Computed values

## TlVF$_8$ in Amm2, -1% [001] uniaxial strain
WC results
m$_e$*: 0.48 mₑ